DFT results

| Formula | Symmetry | Method | Result |
|---|---|---|---|
| thallium mercury selenide Tl$_3$HgSe$_2$ | C2/m | r2SCAN+rVV10 | Hg-site V$_{zz}$ -3.99 ×10²¹ V/m²; η of the EFG at Hg 0.56; unsigned quadrupole coupling constant (QCC) of Hg 37.3 MHz; highest Hg NQR frequency 19.6 MHz |
| intermetallic Sc$_4$IrCu$_3$ | R$\bar{3}$m | r2SCAN meta-GGA | Ir-site V$_{zz}$ 0.38 ×10²¹ V/m²; η of the EFG at Ir 0.00; unsigned quadrupole coupling constant (QCC) of Ir 7.49 MHz; highest Ir NQR frequency 3.74 MHz |
| intermetallic Ca$_3$Au$_2$Al$_7$ | R$\bar{3}$m | r2SCAN meta-GGA | Au-site V$_{zz}$ -15.8 ×10²¹ V/m²; η of the EFG at Au 0.00; unsigned quadrupole coupling constant (QCC) of Au 209 MHz; highest Au NQR frequency 105 MHz |
| CaPd3Au2 | P6/mmm | r2SCAN meta-GGA | Au-site V$_{zz}$ -23.7 ×10²¹ V/m²; η of the EFG at Au 0.00; unsigned quadrupole coupling constant (QCC) of Au 313 MHz; highest Au NQR frequency 156 MHz |
| tantalum iridium telluride TaIrTe$_4$ | Cm | r2SCAN+rVV10 | Ir-site V$_{zz}$ 13.4 ×10²¹ V/m²; η of the EFG at Ir 0.27; unsigned quadrupole coupling constant (QCC) of Ir 265 MHz; highest Ir NQR frequency 134 MHz |
| scandium magnesium platinum silicide Sc$_3$Mg$_3$PtSi$_2$ | P$\bar{6}$2m | r2SCAN meta-GGA | Pt-site V$_{zz}$ 15.8 ×10²¹ V/m²; η of the EFG at Pt 0.00; Si-site V$_{zz}$ -0.67 ×10²¹ V/m² |
| intermetallic Y$_3$Ni$_2$IrIn$_3$ | P$\bar{6}$2m | r2SCAN meta-GGA | Ir-site V$_{zz}$ 13.1 ×10²¹ V/m²; η of the EFG at Ir 0.00; unsigned quadrupole coupling constant (QCC) of Ir 257 MHz; highest Ir NQR frequency 129 MHz; η of the EFG at In 0.05 |
| Rb3Hg2Cl7 | I4/mmm | r2SCAN+rVV10 | Hg-site V$_{zz}$ -6.70 ×10²¹ V/m²; η of the EFG at Hg 0.00; unsigned quadrupole coupling constant (QCC) of Hg 62.7 MHz; highest Hg NQR frequency 31.3 MHz |
| Nb2Au2Al | Cmmm | r2SCAN meta-GGA | Au-site V$_{zz}$ 22.6 ×10²¹ V/m²; η of the EFG at Au 0.55 |
| TbIr₂B₂ | Fddd, #70 | r2SCAN meta-GGA | Ir-site V$_{zz}$ 24.1 ×10²¹ V/m²; η of the EFG at Ir 0.04; unsigned quadrupole coupling constant (QCC) of Ir 475 MHz; highest Ir NQR frequency 238 MHz |
| intermetallic La$_2$Mg$_4$IrAu | Amm2 | r2SCAN meta-GGA | Ir-site V$_{zz}$ 30.7 ×10²¹ V/m²; η of the EFG at Ir 0.78; unsigned quadrupole coupling constant (QCC) of Ir 606 MHz; highest Ir NQR frequency 332 MHz; Au-site V$_{zz}$ 27.0 ×10²¹ V/m²; η of the EFG at Au 0.60 |
| intermetallic PtInGa$_2$ | Cmcm | r2SCAN meta-GGA | Pt-site V$_{zz}$ -9.71 ×10²¹ V/m²; η of the EFG at Pt 0.88 |